PBEsol predicts that the MgAs2O6(100) surface (P4_2/mnm) (4.5 Å slab) has an ionization potential of 8.41 eV.
HSE06@PBE predicts that the tetragonal silver gallium disulfide(110) surface (4.1 Å slab) has an ionization potential of 7.15 eV.
HSE06@PBE gives the HfSnS4(110) surface (Imma) (10.4 Å slab) an ionization potential of 6.87 eV.
RPBE predicts that the ordered Ge0.5Si0.5O2(110) surface (C222_1) (10.2 Å slab) has an ionization potential of 7.99 eV.
PBE gives the ordered Ge0.75Si0.25(11-20) surface (R3m) (slab thickness 6.0 Å, H-passivated) an ionization potential of 4.67 eV.
PBEsol gives the Rb2SnO2(100) surface (P2_12_12_1) (11.8 Å slab) an ionization potential of 3.03 eV.
PBEsol gives the rhombohedral lanthanum aluminium oxide(11-20) surface (10.7 Å slab) an ionization potential of 6.30 eV.
LDA predicts that a sheet of HfSSe (P3m1) (2 layers) has an ionization potential of 5.89 eV.
r2SCAN predicts that the (100) surface of Al2NP (P-4m2) (8.9 Å film) has an ionization potential of 4.91 eV.
PBE predicts that the orthorhombic zinc silicon nitride(100) surface (10.5 Å slab) has an ionization potential of 5.45 eV.
PBEsol gives the ordered GaP0.5Sb0.5(11-20) surface (P3m1) (8.1 Å slab) an ionization potential of 4.97 eV.
PBE+D3(BJ) gives an isolated sheet of BiSbSe3 (C2/m) (layer count 1) an ionization potential of 5.66 eV.